| Compound | Symmetry | Case | Functional | Remark | ω$_{max}$(Γ) [cm⁻¹] |
|---|---|---|---|---|---|
| GaAl$_{2}$As$_{3}$ | Cmc2$_{1}$, no. 36 | - | PET-MAD-S 1.6 (machine-learned potential) | without LO-TO splitting | 376 |
| Zr$_{8}$AgAuIn$_{2}$ | C2/m, no. 12 | - | r2SCAN | without LO-TO splitting | 215 |
| K$_{2}$CdBr$_{2}$Cl$_{2}$ | C2/m, no. 12 | - | HSE06 | without LO-TO splitting | 232 |
| Co$_{2}$Fe | C2/c, no. 15 | +2.4% uniaxial strain parallel to [010] | PBEsol | without LO-TO splitting | 308 |
| BaHfAu$_{2}$Ga$_{2}$ | P$\bar{6}$m2, no. 187 | - | PET-OMat-S (machine-learned potential) | without LO-TO splitting | 191 |
| InB$_{2}$N$_{2}$P | I$\bar{4}$m2, no. 119 | - | PET-OMAD-S (machine-learned potential) | without LO-TO splitting | 810 |
| InAsO$_{4}$ | I4$_{1}$/amd, no. 141 | - | PET-OMAD-S (machine-learned potential) | without LO-TO splitting | 851 |
| PbCd2Te3 | Cc | - | PBEsol | without LO-TO splitting | 151 |
| HfTaNbCu | F$\bar{4}$3m, no. 216 | - | SevenNet-l3i5 (machine-learned potential) | without LO-TO splitting | 153 |
| SbSe | P-3m1 | - | LDA | without LO-TO splitting | 201 |
| LaInOSe$_{2}$ | P4/nmm, no. 129 | - | PBEsol | without LO-TO splitting | 454 |
| MnGa | Cmcm, no. 63 | +1.2% shear, axes [100] and [010] | PBEsol | without LO-TO splitting | 296 |
| BaInSiF | P4/nmm, no. 129 | - | PET-MAD-S 1.6 (machine-learned potential) | without LO-TO splitting | 285 |
| AgAlSnTe$_{4}$ | I$\bar{4}$, no. 82 | - | PBEsol | without LO-TO splitting | 308 |
| BaPbHf2O6 | Imm2 | - | r2SCAN | without LO-TO splitting | 827 |
| RbLiMgCl4 | I4mm | - | r2SCAN | without LO-TO splitting | 419 |
| RbRaF6 | Pm-3 | +2% uniaxial strain along [001] | PBEsol | without LO-TO splitting | 336 |
| Zn5S2Se2Te | R3m | - | Stillinger-Weber (force field) | without LO-TO splitting | 430 |
| Cd3In2GaP3Se3 | Cm | +0.8% biaxial strain in the (010) plane | r2SCAN | without LO-TO splitting | 342 |
| Ba2CrSbO6 | Fm-3m | - | r2SCAN | without LO-TO splitting | 743 |
| Cd$_{5}$Se$_{3}$Te$_{2}$ | Imm2, no. 44 | ε$_{biax}$ = -0.8% in the (010) plane | bond-order (force field) | without LO-TO splitting | 225 |
| Cu$_{2}$Al$_{3}$ | P$\bar{3}$m1, no. 164 | - | r2SCAN | without LO-TO splitting | 360 |
| Cd$_{2}$Zn$_{3}$O$_{5}$ | R3m, no. 160 | - | r2SCAN | without LO-TO splitting | 588 |
| In$_{3}$Al$_{2}$P$_{2}$As$_{3}$ | Imm2, no. 44 | +1.5% shear, axes [100] and [001] | HSE06 | without LO-TO splitting | 402 |
| alpha-SnO | P4/nmm, no. 129 | - | r2SCAN+D3(BJ) | without LO-TO splitting | 479 |
| InVSe$_{2}$ | P$\bar{6}$m2, no. 187 | +2.25% shear, axes [0001] and [1$\bar{1}$00] | PBEsol | without LO-TO splitting | 384 |
| RuGa$_{2}$ | Fddd, no. 70 | - | PET-OMat-S (machine-learned potential) | without LO-TO splitting | 276 |
| Sr$_{2}$BaBN$_{3}$ | P4/mmm, no. 123 | - | r2SCAN | without LO-TO splitting | 1678 |
| PtPdSn$_{4}$ | P4/mmm, no. 123 | - | PET-OMAD-S (machine-learned potential) | without LO-TO splitting | 161 |
| Cu$_{3}$Hg$_{2}$In$_{3}$Te$_{8}$ | P$\bar{4}$, no. 81 | - | r2SCAN | without LO-TO splitting | 169 |
| WTaAl$_{2}$ | Cmmm, no. 65 | - | r2SCAN | without LO-TO splitting | 360 |
| BaRh$_{2}$As$_{2}$ | I4/mmm, no. 139 | in the BaRh$_{2}$P$_{2}$ lattice | SevenNet-l3i5 (machine-learned potential) | without LO-TO splitting | 256 |